Formula & Symmetry & Case & Theory & Result \\
\hline
AlV$_{2}$C & P6$_{3}$/mmc, hexagonal & vacancy-assisted palladium migration, substitutional on the Al site, paired with V_Al & r²SCAN & local magnetic moment on Pd in the most stable configuration 0 μB; defect relaxation volume in the ground state 1.3 Å³; closest Pd-V contact in the lowest-energy structure 2.75 Å; closest Pd-Al contact in the lowest-energy structure 2.78 Å \\
Hf & P6$_{3}$/mmc, hexagonal & palladium at a substitutional site (Pd$_{\mathrm{Hf}}$) & r²SCAN & atomic magnetic moment of palladium 0 μB; relaxation volume ΔV$_{rel}$ -9.3 Å³; d$_{min}$(Pd-Hf) 3.06 Å \\